B3LYP gives monoclinic nickel tungstate (+2% uniaxial strain parallel to [100]) (remark: not the ground state) a magnetic moment of 0.3 μB/atom. DFT (PBEsol) gives FeCo (C2/m) (with the lattice vectors of RuCo) a magnetic moment of 2.2 μB/atom. In the lab, unstrained FeCo (Pm-3m) shows a saturation moment per atom of 2.4 μB (nearly complete atomic order). revPBE gives Fe3CoB4 (Imm2) (-0.5% uniaxial strain parallel to [100]) a magnetic moment of 0.6 μB/atom. PBE+U predicts that Ba3CuVO6 (C2/c) has a magnetic moment of 0.2 μB/atom. DFT (PBE) gives BaFe2P2I2 (Immm) (antiferromagnetic order between adjacent (100) planes) a magnetic moment of 0.0 μB/atom. DFT (PBE) predicts that LuFe2 (Fd-3m) has a magnetic moment of 1.0 μB/atom. As measured, it has a saturation moment per atom of 0.99 μB (C15). PBE+U gives Sr2Mn3F10 (C2/m) a magnetic moment of 0.0 μB/atom. DFT (r2SCAN) gives Ni2Ge2O7 (C2/m) a magnetic moment of 0.2 μB/atom. DFT (PBEsol) predicts that ZrFe6Ge6 (P6/mmm) has a magnetic moment of 0.8 μB/atom. hybrid DFT (HSE06) predicts that alpha-manganese sulfide (remark: not the ground state) has a magnetic moment of 2.5 μB/atom. DFT (r2SCAN) predicts that MgMnSb2 (P4/nmm) has a magnetic moment of 0.0 μB/atom. rev-vdW-DF2 predicts that MnSnCl6 (R3) ((0001) biaxial strain, ε = +1%) has a magnetic moment of 0.6 μB/atom.